{"compound": "InGaZnO4 (amorphous, low density, 5.53 g/cm³)", "system": "Zn atom (neighbours O at 1.87, 1.92 and 1.98 Å; nearest metal In at 2.68 Å; 2.61 Å from the defect) at an O vacancy holding one H (charge 0; as H on metal; the missing O was bonded to 2 In, 1 Ga and 1 Zn; nearest metals Ga at 1.8 Å, In at 2.0 Å, In at 2.5 Å, Zn at 2.6 Å and In at 3.2 Å)", "method": "LAK on r2SCAN geometries", "remark": "not checked against measurements; a learned potential made the glass; the isotropic part lacks core polarization; this form is never the stable one in HSE06", "isotropic ⁶⁷Zn hyperfine coupling [MHz]": 77.0, "principal ⁶⁷Zn hyperfine value (smallest in size) [MHz]": 64.0, "principal ⁶⁷Zn hyperfine value (middle in size) [MHz]": 70.0, "principal ⁶⁷Zn hyperfine value (largest in size) [MHz]": 98.0}
{"compound": "amorphous gallium zinc oxide with an atomic Ga:Zn ratio of 5:1", "system": "Zn atom (neighbours O at 1.91, 2.00 and 2.12 Å; H at 1.73 Å; nearest metal Ga at 3.24 Å; 1.73 Å from the defect) at an O vacancy holding one H (charge 0; as H on metal; the missing O was bonded to 2 Ga and 1 Zn; nearest metals Ga at 1.6 Å, Ga at 1.9 Å, Zn at 2.3 Å, Ga at 3.0 Å and Ga at 3.3 Å)", "method": "HSE06 on r2SCAN geometries", "remark": "not checked against measurements; a learned potential made the glass; the isotropic part lacks core polarization; this form is never the stable one in HSE06", "isotropic ⁶⁷Zn hyperfine coupling [MHz]": 113, "principal ⁶⁷Zn hyperfine value (smallest in size) [MHz]": 105, "principal ⁶⁷Zn hyperfine value (middle in size) [MHz]": 107, "principal ⁶⁷Zn hyperfine value (largest in size) [MHz]": 125}
{"compound": "amorphous indium zinc oxide with an atomic In:Zn ratio of 1:1", "system": "Zn atom (neighbours O at 1.94, 2.03 and 2.03 Å; H at 1.68 Å; nearest metal In at 2.94 Å; 1.68 Å from the defect) at an O vacancy holding one H (charge 0; as H on metal; the missing O was bonded to 2 In and 1 Zn; nearest metals Zn at 1.9 Å, In at 2.1 Å, In at 2.9 Å, In at 3.2 Å and In at 3.4 Å)", "method": "LAK on r2SCAN geometries", "remark": "not checked against measurements; a learned potential made the glass; it may ionize in a larger cell; the isotropic part lacks core polarization; this form is never the stable one in HSE06", "isotropic ⁶⁷Zn hyperfine coupling [MHz]": 19.7, "principal ⁶⁷Zn hyperfine value (smallest in size) [MHz]": 18.1, "principal ⁶⁷Zn hyperfine value (middle in size) [MHz]": 18.5, "principal ⁶⁷Zn hyperfine value (largest in size) [MHz]": 22.4}